intermetallic CuAl2 (space group I4/mcm, tetragonal), freestanding (101) thin film (t = 1.12 nm), conduction along [010] at 300 K, slab of 18 atomic layers cleaved to leave Al 0.34 Å above the underlying Cu plane on each face, ordered array of 4.3 N adatoms per nm² on the upper face by PBEsol on rescaled r2SCAN geometries (remark: not checked against measurements; partly reconstructed from the ideal cut) => ballistic conductance per unit width at E − E_F = -0.2 eV 7.36 G₀/nm, ballistic conductance per unit width at E − E_F = -0.1 eV 6.72 G₀/nm, ballistic conductance per unit width at E − E_F = +0.1 eV 6.26 G₀/nm, ballistic conductance per unit width at E − E_F = +0.2 eV 5.85 G₀/nm
the reaction Al(CH3)ClF* → Al(CH3)Cl* + F* on Al/Ru-terminated RuAl(110) by rev-vdW-DF2 (remark: this method puts whole depositions too far uphill) => reaction energy at infinite separation of the adsorbed species 0.60 eV
amorphous Ga-Zn oxide (Ga:Zn = 1:1), O atom (bonded to 1 Ga and 3 Zn at 1.85 to 2.07 Å), defect-free, quenched sample 8 by LAK on r2SCAN geometries (remark: such values missed their lab check; a learned potential made the glass) => ¹⁷O quadrupolar coupling constant C_Q 2.33 MHz
missing nitrogen atom with 2 added hydrogen atoms near the Al0.25Ga0.75N(0001)/Al2O3 interface, in the Al0.25Ga0.75N, 1.5 Å away from interface 1 with Al2O3, gallium face (0001) by HISS (remark: one site in one model; the defect moves or rebonds away from this site; includes a wider rearrangement of the stack; a lower state of another sort isn't counted; an unsure charge correction; the passivant doesn't stay bonded at the defect; its depth differs with its charge; not checked against measurements) => energy released on binding 2 free H atoms, E_F = E_VBM of Al0.25Ga0.75N 8.28 eV